{"compound": "CoHfF6", "space_group": "Fm-3m", "system": "Cu substituting for Co, 1 in 4", "method": "r2SCAN meta-GGA", "remark": "doubtful", "net spin moment of the cell [μB]": 10}
{"compound": "Cd8SSe2Te5", "space_group": "Pmm2", "system": "neutral Cd vacancy (next to 2 Se and 2 Te), 32-atom cell", "method": "DFT (PBEsol)", "remark": "doubtful: the moment doesn't fit the electron count, so bands are partly filled on this k-mesh", "net spin moment of the cell [μB]": 1.295, "largest spin moment on one atom [μB]": 0.204}
{"compound": "NaYCoWO6", "space_group": "P21", "system": "Y_{W}⁰ defect, 40-atom cell", "method": "r²SCAN+rVV10", "net spin moment of the cell [μB]": 15, "largest spin moment on one atom [μB]": 2.941}
{"compound": "Lu2SiO5", "space_group": "P21/c", "system": "Hf_{Lu} defect (site 2 of 2), 1 in 8", "method": "DFT (PBEsol)", "net spin moment of the cell [μB]": 1}
{"compound": "Ba2LaRuO6", "space_group": "P-1", "system": "Si_{Ru} defect, 1 in 4", "method": "r2SCAN meta-GGA", "remark": "not the ground state", "net spin moment of the cell [μB]": 8, "largest spin moment on one atom [μB]": 1.699}
{"compound": "SnH2F2", "space_group": "P21", "system": "Ga_{Sn} defect, 1 in 6", "method": "rVV10", "net spin moment of the cell [μB]": 1}
{"compound": "BaP2O4H4", "space_group": "Ccce", "system": "neutral H interstitial, 44-atom cell", "method": "rVV10", "net spin moment of the cell [μB]": 1, "largest spin moment on one atom [μB]": 0.101}
{"compound": "MgCN2", "space_group": "R-3m", "system": "Zr_{Mg} defect, 1 in 16", "method": "DFT-LDA", "net spin moment of the cell [μB]": 2, "largest spin moment on one atom [μB]": 0.960}
{"compound": "Cu2CdSiSe2Te2", "space_group": "C2", "system": "Bi_{Si} defect, 1 in 5", "method": "TM", "remark": "doubtful: the moment doesn't fit the electron count, so bands are partly filled on this k-mesh", "net spin moment of the cell [μB]": 0.751, "largest spin moment on one atom [μB]": 0.084}
{"compound": "LiHTe", "space_group": "Pmc21", "system": "P_{Te} defect (site 2 of 2), 12.5% P", "method": "DFT (PBEsol)", "net spin moment of the cell [μB]": 1, "largest spin moment on one atom [μB]": 0.280}
{"compound": "τ-MnAl", "space_group": "P4/mmm", "system": "Co_{Mn} defect, 1 in 16", "method": "DFT (PBEsol)", "remark": "doubtful", "net spin moment of the cell [μB]": 33.32}
{"compound": "Rb2LaBiSe4", "space_group": "P2/m", "system": "Ge substituting for Bi, 1 in 4", "method": "TM", "net spin moment of the cell [μB]": 0.997, "largest spin moment on one atom [μB]": 0.157}
{"compound": "Cu7In", "space_group": "Fm-3m", "system": "Fe_{Cu} defect (next to 10 Cu and 2 In), 1 in 28", "method": "HSE06 hybrid DFT", "remark": "doubtful", "net spin moment of the cell [μB]": 3.299}
{"compound": "La2ScAlO6", "space_group": "P21/c", "system": "Pb_{Al} defect, 1 in 4", "method": "TASK", "net spin moment of the cell [μB]": 1, "largest spin moment on one atom [μB]": 0.313}
{"compound": "ZrMo2O8", "space_group": "P-3m1", "system": "Zn_{Mo} defect, 16.7% Zn", "method": "r²SCAN+D3(BJ)", "net spin moment of the cell [μB]": 4}
{"compound": "La2Zr2O7", "space_group": "Fd-3m", "system": "Fe substituting for Zr, 1 in 8", "method": "r2SCAN meta-GGA", "net spin moment of the cell [μB]": 4, "largest spin moment on one atom [μB]": 3.351}